Computed values

Ru4Y2BCP2 in C2/m / HSE06 hybrid DFT (remark: doubtful: it includes the strain energy of another functional's geometry) / excess enthalpy over a mechanical mixture of Cmcm YRu2CP and Cmcm YRu2BP: -1.839 meV per atom